First-principles data

When MgCd₂SSe₂ [Cmc2₁, orthorhombic] is calculated with hybrid DFT (HSE06), the calculated electronic band gap is 2.5 eV.

When CaLaCd [I4mm, tetragonal] is calculated with DFT-PBEsol, the Debye temperature derived from elastic moduli is 188.4 K.

We ran hybrid DFT (HSE06) on Ge₃Si₄C₅ [P3m1, trigonal] (remark: doubtful: it includes the strain energy of another functional's geometry) and found that its formation energy per atom is 0.7 eV per atom.

When Pb₂ZrTiO₆ (PZT 50/50) [P4/mmm, tetragonal] is calculated with DFT-PBEsol, the calculated electronic band gap is 1.6 eV.